Simulation summary

r2SCAN run on RuGe₄ (#152) (remark: doubtful: the average over energy may be far from the value at the Fermi level itself, and can even change the other way) finished: density of states within about 0.4 eV of the Fermi level = 0.399 states/eV per atom